{"formula": "otherwise H-covered Si(001)-2×1 with rebonded SB steps", "case": "reaction Si3H8(g) → Si2H5* + SiH3* (dissociative adsorption) at the two atoms of the upper terrace's last dimer (bare Si and bare Si), 4.73 nm² cell", "xc": "transition-state theory on HSE06-D3(BJ)//r2SCAN+rVV10", "remark": "r2SCAN+rVV10 missed its lab check on barriers", "log10 of the rate constant of crossing the barrier in s⁻¹ (from the adsorbed state, 800 °C)": 9.6, "log10 of the rate constant of crossing the barrier in s⁻¹ (from the adsorbed state, 1000 °C)": 10.0}
{"formula": "α-cristobalite SiO₂(101) surface with a single-silanol density of 4.9 nm⁻²", "case": "reaction O-Sn(NMe2)3* → O-Sn(NMe2)(NMeCH2)* + HNMe2 (hydrogen transfer between ligands; following O-H* + Sn(NMe2)4 → O-Sn(NMe2)3* + HNMe2; the grafted Sn is bonded to one O of the surface), surface supercell of 1.63 nm²", "xc": "transition-state theory on RPBE//r2SCAN+rVV10", "remark": "not checked against measurements; a lower path may exist", "log10 of the rate constant of crossing the barrier in s⁻¹ (100 °C)": -15.5, "log10 of the rate constant of crossing the barrier in s⁻¹ (200 °C)": -9.6, "log10 of the rate constant of crossing the barrier in s⁻¹ (300 °C)": -5.8, "log10 of the rate constant of crossing the barrier in s⁻¹ (400 °C)": -3.1}